Task: estimate the hybrid DFT (HSE06) result for O3SiSn [Cmcm, no. 63].
Answer: calculated E_g^dir 0.540 eV

Task: estimate the LDA+SOC result for Bi2Te3-type diindium tritelluride.
Answer: density of states within about 0.2 eV of the Fermi energy 0.333 states/eV per atom

Task: estimate the DFT-PBEsol result for intermetallic HfFeRhIn [F-43m, no. 216].
Answer: C44 105.0 GPa, Poisson's ratio ν_H in the Hill approximation 0.286, longitudinal sound velocity v_l (polycrystalline) 5.115 km/s, v_t (polycrystal) 2.800 km/s and θ_D from the mean sound velocity 373.4 K

Task: estimate the WC result for Hg8Se3Te5 [P3m1] (remark: doubtful: it includes the strain energy of another functional's geometry).
Answer: formation energy from the elements -0.15 eV/atom

Q: What does r2SCAN+D3(BJ) give for CS14 [R-3m, no. 166]?
A: The calculated E_g^dir is 2.763 eV.

Q: What does HSE06+D3(BJ) give for silver selenide (Ag2Se3) [R-3m, no. 166]?
A: The calculated bandgap is 0.00 eV.

Task: estimate the DFT-PBEsol result for Zr2Co3NiSi4 [C222].
Answer: density of states within about 0.2 eV of the Fermi energy 0.611 states/eV per atom, spin polarization P close to the Fermi level -1.14 %, G_H 107.3 GPa, VRH-averaged elastic modulus E 272.4 GPa, largest on-site spin moment 0.068 Bohr magnetons and Poisson's ratio ν_H in the Hill approximation 0.269

Q: What does hybrid DFT (HSE06) give for potassium niobium oxide [Pm-3m, no. 221] (at 8 GPa) (remark: doubtful)?
A: The m_h* (harmonic average over directions) is 1.340 m₀.